{"formula": "4H-germanium", "case": "P63/mmc starting geometry", "xc": "HSE", "computed band gap Eg [eV]": 0.63}
{"formula": "tetragonal BaMg4Ge2Si", "sg": "P4/mmm", "xc": "HSE", "E_form [eV atom⁻¹]": -0.41}
{"formula": "cubic YCu4Ag", "sg": "F-43m", "xc": "GGA-PBEsol", "remark": "without LO-TO splitting", "ω_max(Γ) [cm-1]": 288}
{"formula": "cubic MgPdNiIn", "sg": "F-43m", "xc": "BLYP", "density of states within about 0.2 eV of the Fermi energy [states/eV per atom]": 0.515, "average Fermi velocity [10⁵ m/s]": 7.054}
{"formula": "trigonal ZrSiC2", "sg": "P3m1", "case": "pressure: 5 GPa", "xc": "revTPSS", "computed band gap Eg [eV]": 0.83}
{"formula": "CaIrAl3", "sg": "I4mm", "xc": "GGA-PBEsol", "density of states within about 0.2 eV of the Fermi energy [states/eV per atom]": 0.540, "Drude ħω_p (rms average over x, y and z) [eV]": 5.495, "unscreened plasma energy in the basal plane [eV]": 5.707, "free-carrier plasma energy in the c direction [eV]": 5.042, "mean ρ0 × λ over crystal directions [10⁻¹⁶ Ω m²]": 10.44, "in-plane ρλ product [10⁻¹⁶ Ω m²]": 9.699}
{"formula": "orthorhombic YPt2Zn3", "sg": "Imm2", "case": "lattice parameters set to YPt2Au3 values", "xc": "r2SCAN+SOC", "density of states within about 0.2 eV of the Fermi energy [states/eV per atom]": 0.368}
{"formula": "orthorhombic MgCdZn2S4", "sg": "Amm2", "xc": "LDA", "computed band gap Eg [eV]": 1.97}
{"formula": "K2CdBr2Cl2", "sg": "C2/m", "case": "-2.25% biaxial strain in the (001) plane", "xc": "r²SCAN", "computed band gap Eg [eV]": 3.93}
{"formula": "tetragonal Ir6SiGe", "sg": "I-42m", "case": "+1.5% [001] uniaxial strain", "xc": "r2SCAN-L", "average volume per atom [Å^3/atom]": 14.4}
{"formula": "monoclinic W2NbC2Si", "sg": "Cm", "xc": "LDA", "density of states within about 0.2 eV of the Fermi energy [states/eV per atom]": 0.531}
{"formula": "ilmenite-type ZnSnO3", "sg": "R-3", "xc": "SevenNet-0 (machine-learned potential)", "remark": "without LO-TO splitting", "ω_max(Γ) [cm-1]": 576}